compound & symmetry & system & theory & remark & result \\
\hline
vanadium carbide & Fm$\bar{3}$m & under uniaxial tension along [111], all other stress components relaxed & r2SCAN & this method missed its lab check; run without spin, though a magnetic state lies lower at the highest stress; in r2SCAN an instability sets in before the peak & tensile σ$_{ideal}$ (first true-stress peak) 86.0 GPa; σ$_{ideal}$/E 0.168 \\
nickel germanide & Pnma & MnP-type, b < a < c, uniaxial tension along [100], all other stress components relaxed & r2SCAN & this method missed its lab check & tensile σ$_{ideal}$ (first true-stress peak) 14.6 GPa; σ$_{ideal}$/E 0.105 \\
tungsten carbide & P$\bar{6}$m2 & isostructural with WC, tensile axis [0001], superposed isotropic pressure held at 4 GPa, remaining stresses relaxed, stress and strain with respect to the hydrostatically compressed crystal & r2SCAN & not checked against measurements; in r2SCAN an instability sets in before the peak & tensile σ$_{ideal}$ (first true-stress peak) 115.5 GPa; engineering strain corresponding to the ideal tensile strength 27.5 % \\
a perfect crystal of hcp Ru & - & pulled normal to (11-22) at 0 K with the lateral lattice held and no shear, in its smallest cell, which allows no slip & PBEsol & not checked against measurements & highest normal stress reached in ideal tensile deformation 50.8 GPa \\
Ge substituting for Cu at the Σ5 (310)[001] symmetric tilt grain boundary in fcc Cu & - & one Ge atom per 0.20 nm² of boundary, pulled along its normal at 0 K with the lateral lattice held, 40-site bicrystal 3.6 Å across at its narrowest with boundaries 12 Å apart & PBEsol & not checked against measurements; usually a few % past an instability & highest normal stress reached in ideal tensile deformation 14.8 GPa \\
cobalt & P6$_{3}$/mmc & [0001] tensile test at a constant confining pressure of 8 GPa, other stresses relaxed, stress and strain measured from the hydrostatically compressed state & PBEsol & not checked against measurements; in PBEsol an instability sets in before the peak & tensile σ$_{ideal}$ (first true-stress peak) 48.4 GPa; engineering strain corresponding to the ideal tensile strength 27.5 % \\
indium phosphide & F$\bar{4}$3m & ordered alloy with bismuth at a site fraction x = 1/8 on the phosphorus sublattice, neutral In$_{8}$P$_{7}$Bi supercell, space group F$\bar{4}$3m, uniaxial tension along [111], all other stress components relaxed & HSE06 on r2SCAN geometries & not checked against measurements; a rough estimate, from a coarse k-mesh; earlier instabilities weren't tested & estimated ideal tensile strength σ$_{ideal}$ at the r2SCAN peak-stress strain 10.7 GPa \\
tin disulfide & P$\bar{3}$m1 & 1T polytype, pulled in tension in the [0001] direction, other stresses relaxed & optB88-vdW & the same calculation in r2SCAN+rVV10 missed its lab check & tensile σ$_{ideal}$ (first true-stress peak) 1.46 GPa \\
aluminum arsenide & F$\bar{4}$3m & [100] tensile test at a constant confining pressure of 8 GPa, other stresses relaxed, stress and strain measured from the hydrostatically compressed state & RPBE & not checked against measurements; in r2SCAN an instability sets in before the peak & tensile σ$_{ideal}$ (first true-stress peak) 25.7 GPa; engineering strain corresponding to the ideal tensile strength 28.9 % \\
titanium aluminide & P4/mmm & L1₀ structure, [101] tensile loading, all other stress components relaxed & PBEsol & the same calculation in r2SCAN missed its lab check & tensile σ$_{ideal}$ (first true-stress peak) 13.0 GPa \\
zirconium nitride & Fm$\bar{3}$m & under uniaxial tension along [211], all other stress components relaxed & RPBE & the same calculation in r2SCAN missed its lab check & tensile σ$_{ideal}$ (first true-stress peak) 30.5 GPa \\
equiatomic iron-cobalt & Pm$\bar{3}$m & under uniaxial tension along [111], all other stress components relaxed & r2SCAN & the same calculation in PBEsol missed its lab check; in PBEsol an instability sets in before the peak & tensile σ$_{ideal}$ (first true-stress peak) 31.7 GPa \\
cobalt aluminide & Pm$\bar{3}$m & under uniaxial tension along [100], all other stress components relaxed & RPBE & the same calculation in r2SCAN missed its lab check; in r2SCAN an instability sets in before the peak & tensile σ$_{ideal}$ (first true-stress peak) 39.8 GPa \\
titanium dioxide & I4$_{1}$/amd & anatase, tension in the [110] direction, remaining stresses allowed to relax & HSE06 on r2SCAN geometries & the same calculation in r2SCAN missed its lab check; in r2SCAN an instability sets in before the peak & estimated ideal tensile strength σ$_{ideal}$ at the r2SCAN peak-stress strain 47.4 GPa \\
ZnO & P63mc & wurtzite structure, under a constant hydrostatic tension of 2 GPa, in tension along [2-1-10], other stresses relaxed, stress and strain counted from the hydrostatic state & PBEsol & not checked against measurements & tensile σ$_{ideal}$ (first true-stress peak) 17.6 GPa; engineering strain corresponding to the ideal tensile strength 20 % \\
germanium & Fd$\bar{3}$m & ordered alloy with selenium at a site fraction x = 1/16 on the germanium sublattice, neutral Ge$_{15}$Se supercell, space group F$\bar{4}$3m, uniaxial tension along [111], all other stress components relaxed & RPBE & not checked against measurements; earlier instabilities weren't tested & tensile σ$_{ideal}$ (first true-stress peak) 7.58 GPa; engineering strain corresponding to the ideal tensile strength 18.2 %; Δσ$_{ideal}$/σ$_{ideal}$(pure host) -30.5 % \\
barium stannate & Pm$\bar{3}$m & cubic perovskite phase, loaded in tension along [100] under uniaxial-stress conditions & RPBE & the same calculation in r2SCAN missed its lab check; in r2SCAN an instability sets in before the peak & tensile σ$_{ideal}$ (first true-stress peak) 14.8 GPa \\
MgAl2O4 & Fd-3m & spinel structure, in tension along [110], other stresses relaxed & r2SCAN & this method missed its lab check; in r2SCAN an instability sets in before the peak & tensile σ$_{ideal}$ (first true-stress peak) 32.7 GPa; σ$_{ideal}$/E 0.114 \\
silicon nitride & P31c & α-Si$_{3}$N$_{4}$-type, tension along [10$\bar{1}$0] under uniaxial stress & r2SCAN & this method missed its lab check & tensile σ$_{ideal}$ (first true-stress peak) 55.0 GPa; σ$_{ideal}$/E 0.149 \\
cadmium sulfide & F$\bar{4}$3m & under uniaxial tension along [100], all other stress components relaxed & HSE06 on r2SCAN geometries & the same calculation in r2SCAN missed its lab check; a rough estimate, from a coarse k-mesh; in r2SCAN an instability sets in before the peak & estimated ideal tensile strength σ$_{ideal}$ at the r2SCAN peak-stress strain 29.8 GPa \\
NiAl & Pm-3m & in tension along [210], other stresses relaxed & RPBE & the same calculation in r2SCAN missed its lab check; in r2SCAN an instability sets in before the peak & tensile σ$_{ideal}$ (first true-stress peak) 20.6 GPa \\
sodium chloride & Fm$\bar{3}$m & under uniaxial tension along [110], all other stress components relaxed & RPBE & the same calculation in r2SCAN missed its lab check; in r2SCAN an instability sets in before the peak & tensile σ$_{ideal}$ (first true-stress peak) 3.50 GPa \\
Σ3 (111)[1-10] symmetric tilt grain boundary in L12 Al3Sc & - & pulled perpendicular to the grain boundary at fixed cross-section and 0 K, 40-site bicrystal cell, 5.8 Å across at minimum, grains 12 Å thick, energy cutoff of 450 eV & RPBE & not checked against measurements; usually a few % past an instability & highest normal stress reached in ideal tensile deformation 12.4 GPa \\
Pb replacing Au at the Σ7 (321)[$\bar{1}$11] symmetrical tilt grain boundary in face-centred cubic Au & - & 1 Pb per 0.32 nm² of GB, tension ⊥ GB, 0 K, fixed lateral cell, 44-site bicrystal, min. lateral size 5.1 Å, GB–GB distance 12 Å & PBEsol & not checked against measurements; a rearranged structure's, as it gave way in part first, so it may depend much on the loading steps; usually a few % past an instability & highest normal stress reached in ideal tensile deformation 9.8 GPa \\
ZrB2 & P6/mmm & AlB2-type structure, in tension along [0001], other stresses relaxed & RPBE & the same calculation in r2SCAN missed its lab check & tensile σ$_{ideal}$ (first true-stress peak) 51.3 GPa \\
BP & F-43m & in tension along [100], other stresses relaxed & HSE06 on r2SCAN geometries & the same calculation in r2SCAN missed its lab check; in r2SCAN an instability sets in before the peak & estimated ideal tensile strength σ$_{ideal}$ at the r2SCAN peak-stress strain 80.3 GPa \\
palladium silicide & P$\bar{6}$2m & Fe$_{2}$P prototype, [10$\bar{1}$0] tensile loading, all other stresses zero & PBEsol & the same calculation in r2SCAN missed its lab check; in r2SCAN an instability sets in before the peak & tensile σ$_{ideal}$ (first true-stress peak) 18.7 GPa \\
boron arsenide & F$\bar{4}$3m & under uniaxial tension along [210], all other stress components relaxed & PBEsol & the same calculation in r2SCAN missed its lab check & tensile σ$_{ideal}$ (first true-stress peak) 34.7 GPa \\